{"formula": "RaPoI", "sg": "Immm", "xc": "r²SCAN shifted to the HSE06 gap with spin–orbit coupling", "RI at 589 nm (along a)": 2.30, "n (E ∥ b, λ = 589 nm)": 2.68, "n_c(589 nm)": 2.27}
{"formula": "trigonal Zn₂TlRb₃F₈", "sg": "P3̄m1, trigonal", "xc": "r²SCAN shifted to the HSE06 gap", "n_⊥c (λ = 589 nm)": 1.53, "n_c(589 nm)": 1.54}
{"formula": "monoclinic C₁₀H₆N₂S₃", "sg": "P2₁, monoclinic", "xc": "r²SCAN+rVV10 shifted to the HSE06 gap", "index of refraction at 589 nm approximately perpendicular to the bc-plane": 1.76, "principal refractive index at 589 nm (axis inclined 3° to c)": 2.19, "n (E ∥ b, λ = 589 nm)": 2.61}
{"formula": "Tl3Cr2O8", "sg": "R-3m", "xc": "r²SCAN+rVV10 shifted to the HSE06 gap", "n_⊥c (λ = 589 nm)": 2.70, "n_c(589 nm)": 2.43}
{"formula": "monoclinic LaNaCsCl₅", "sg": "C2/c, monoclinic", "xc": "r²SCAN+rVV10 shifted to the HSE06 gap", "principal refractive index at 589 nm (axis inclined 8° to c)": 1.60, "index of refraction at 589 nm approximately perpendicular to the bc-plane": 1.63, "n (E ∥ b, λ = 589 nm)": 1.63}
{"formula": "orthorhombic CoYS₃", "sg": "Pnma, orthorhombic", "xc": "r²SCAN shifted to the HSE06 gap", "RI at 589 nm (along a)": 3.69, "n (E ∥ b, λ = 589 nm)": 3.84, "n_c(589 nm)": 3.66}
{"formula": "orthorhombic AuAgO₂", "sg": "Pmna, orthorhombic", "xc": "r²SCAN shifted to the HSE06 gap", "RI at 589 nm (along a)": 3.34, "n (E ∥ b, λ = 589 nm)": 3.23, "n_c(589 nm)": 3.02}
{"formula": "KZnPd2F8", "sg": "P-1", "xc": "r²SCAN shifted to the HSE06 gap", "principal refractive index at 589 nm (axis inclined 18° to c)": 0.99, "real part of the refractive index at 589 nm with the electric field 37° off the a axis": 1.76, "index of refraction at 589 nm along a principal axis tilted 41° from b": 1.83}
{"formula": "monoclinic Au₂HgTe₂", "sg": "C2/m, monoclinic", "xc": "r²SCAN+rVV10 shifted to the HSE06 gap", "real part of the refractive index at 589 nm with the electric field 8° off the a axis": 4.80, "n (E ∥ b, λ = 589 nm)": 4.35, "n (λ = 589 nm, E nearly ⊥ ab)": 4.37}
{"formula": "Li2Zr2CoIrSn2", "sg": "P-4m2", "xc": "r²SCAN shifted to the HSE06 gap", "n_⊥c (λ = 589 nm)": 5.56, "n_c(589 nm)": 5.59}
{"formula": "triclinic (C₆H₁₀N₂)Br₂", "sg": "P1̄, triclinic", "xc": "r²SCAN+rVV10 shifted to the HSE06 gap", "real part of the refractive index at 589 nm with the electric field 39° off the a axis": 1.67, "real part of the refractive index at 589 nm with the electric field 53° off the a axis": 1.90, "index of refraction at 589 nm along a principal axis tilted 42° from b": 1.94}
{"formula": "tetragonal EuLi₂SiSe₄", "sg": "I4̄2m, tetragonal", "xc": "r²SCAN shifted to the HSE06 gap", "n_⊥c (λ = 589 nm)": 2.28, "n_c(589 nm)": 2.26}